We ran r²SCAN on P1 Si1 Ti4 (P4/mcc) and found that its N_3d(E$_F$) of Ti in states/(eV·Ti atom) is 0.61, its N_3p(E$_F$) of Si in states/(eV·Si atom) is 0.058 and its N_3p(E$_F$) of P in states/(eV·P atom) is 0.051.
When Hf1 Ta1 V4 (F-43m) is calculated with r²SCAN, the N_5d(E$_F$) of Hf in states/(eV·Hf atom) is 1.08, the N_5d(E$_F$) of Ta in states/(eV·Ta atom) is 0.86 and the N_3d(E$_F$) of V in states/(eV·V atom) is 1.40.
When In1 S2 Ta1 (P6$_3$/mmc) is calculated with r2SCAN+rVV10, the N_5s(E$_F$) of In in states/(eV·In atom) is 0.051, the N_5p(E$_F$) of In in states/(eV·In atom) is 0.38, the N_5d(E$_F$) of Ta in states/(eV·Ta atom) is 0.65 and the N_3p(E$_F$) of S in states/(eV·S atom) is 0.14.
We ran r²SCAN on Ag4 Ga2 Mg2 Zn1 (C2/m) and found that its N_4d(E$_F$) of Ag in states/(eV·Ag atom) is 0.037, its N_3d(E$_F$) of Zn in states/(eV·Zn atom) is 0.006, its N_4s(E$_F$) of Ga in states/(eV·Ga atom) is 0.097 and its N_4p(E$_F$) of Ga in states/(eV·Ga atom) is 0.39.
We ran r²SCAN on Li3 Mn1 Np3 Se8 (R-3m) and found that its N_3d(E$_F$) of Mn in states/(eV·Mn atom) is 0.49, its N_6d(E$_F$) of Np in states/(eV·Np atom) is 0.10, its N_5f(E$_F$) of Np in states/(eV·Np atom) is 0.91 and its N_4p(E$_F$) of Se in states/(eV·Se atom) is 0.34.
When Fe1 Ge4 Mg1 (I4/mcm) is calculated with r²SCAN, the N_3d(E$_F$) of Fe in states/(eV·Fe atom) is 0.43, the N_4s(E$_F$) of Ge in states/(eV·Ge atom) is 0.034 and the N_4p(E$_F$) of Ge in states/(eV·Ge atom) is 0.13.
When Au1 In2 Na1 (Cmcm) is calculated with r²SCAN, the N_5d(E$_F$) of Au in states/(eV·Au atom) is 0.064, the N_5s(E$_F$) of In in states/(eV·In atom) is 0.068 and the N_5p(E$_F$) of In in states/(eV·In atom) is 0.45.
We ran r²SCAN on Zn$_3$Sb$_2$ (trizinc diantimonide) (P-42$_1$m) and found that its N_3d(E$_F$) of Zn in states/(eV·Zn atom) is 0.002, its N_5s(E$_F$) of Sb in states/(eV·Sb atom) is 0.002 and its N_5p(E$_F$) of Sb in states/(eV·Sb atom) is 0.064.
We ran r2SCAN+rVV10 on Se4 Sn3 (R-3m) and found that its N_5s(E$_F$) of Sn in states/(eV·Sn atom) is 0.23, its N_5p(E$_F$) of Sn in states/(eV·Sn atom) is 0.099 and its N_4p(E$_F$) of Se in states/(eV·Se atom) is 0.35.
When Hf1 Mo1 Rh1 Zr1 (P4mm) is calculated with r²SCAN, the N_5d(E$_F$) of Hf in states/(eV·Hf atom) is 0.47, the N_4d(E$_F$) of Zr in states/(eV·Zr atom) is 0.51, the N_4d(E$_F$) of Mo in states/(eV·Mo atom) is 1.28 and the N_4d(E$_F$) of Rh in states/(eV·Rh atom) is 0.56.
We ran r²SCAN on Ba3Ga2Ge4 (C2/m) and found that its N_5d(E$_F$) of Ba in states/(eV·Ba atom) is 0.65, its N_4s(E$_F$) of Ga in states/(eV·Ga atom) is 0.044, its N_4p(E$_F$) of Ga in states/(eV·Ga atom) is 0.42, its N_4s(E$_F$) of Ge in states/(eV·Ge atom) is 0.033 and its N_4p(E$_F$) of Ge in states/(eV·Ge atom) is 0.26.
We ran r²SCAN on Al1 Ba1 Ge1 (P2$_1$3) and found that its N_5d(E$_F$) of Ba in states/(eV·Ba atom) is 0.15, its N_3p(E$_F$) of Al in states/(eV·Al atom) is 0.21, its N_4s(E$_F$) of Ge in states/(eV·Ge atom) is 0.012 and its N_4p(E$_F$) of Ge in states/(eV·Ge atom) is 0.069.